First-principles data

Calculations on the reaction O-Si(SiCl3)Cl2* + H2O + NH3 → O-Si(SiCl3)Cl(OH)* + NH3·HCl (co-reactant's ligand exchange; following O-H* + Si2Cl6 → O-Si(SiCl3)Cl2* + HCl; the grafted Si is bonded to one O of the surface; SiCl3 = trichlorosilyl) on (101) surface of α-cristobalite SiO2 with 4.9 Q³ silanols per nm² (periodic cell with a 1.63 nm² cross section) with r²SCAN+rVV10 yield a q_Hirshfeld(reacting Cl) at the TS of -0.08 e, a q_Hirshfeld(reacting O) at the TS of -0.22 e, a q_Hirshfeld(reacting H) at the TS of 0.10 e and a q_Hirshfeld(reacting N) at the TS of -0.20 e.